KBiF6 (R-3)
functional: N12
electron effective mass: 1.31 electron masses

ScPbSe3 (Cmc21)
functional: r2SCAN+rVV10
density of states within about 0.2 eV of the Fermi level: 0.352 states/eV per atom

cerium bismuth telluride CeBiTe (P4/nmm), -4.5% (100) biaxial strain, out-of-plane dimension fixed
functional: DFT (PBEsol)
magnetic moment: 0.21 μB per atom

CaCoSn2 (P4/nmm), at 6 GPa
functional: DFT (r2SCAN)
volume: 20.8 Å³ per atom